DFT results

According to PBEsol, CuSr2O4 (001) in I4/mmm (12.2 Å thick) has a density of states N(E) averaged over approximately E_F ± 0.2 eV of 0.598 states/eV per atom.
At the PBE+D3 level, Al3Ga2P2As3 (010) in Cm (4.0 Å thick) (remark: doubtful: it includes the strain energy of another functional's geometry) shows a γ_surf of 0.74 J/m^2.
At the PBE level, substitutional indium on the aluminum site (InAl) (site 3 of 5) in Al5CuNi in R3m (on 1 of 20 sublattice sites) (remark: doubtful: it includes the strain energy of another functional's geometry) shows a ΔE_sub of 0.97 eV.
At the B3LYP level, wolframite NbInO4 shows a calculated largest E_g near the Fermi energy of 5.061 eV and a calculated energy of the lowest unoccupied state relative to the highest occupied state of 5.061 eV.